| crystal | symmetry | system | method | result | expt. |
|---|---|---|---|---|---|
| Tl$_{3}$AgNa$_{2}$S$_{6}$ | No. 12 | - | PET-MAD-S 1.6 (machine-learned potential) | volume per atom 21.7 A^3/atom | - |
| hcp Ni | No. 194 | (11$\bar{2}$0) surface, 4.9-Å-thick slab | EAM (force field) | γ$_{surf}$ 2.04 J/m² | Ni (Fm-3m): mean surface energy 1.82 J/m² |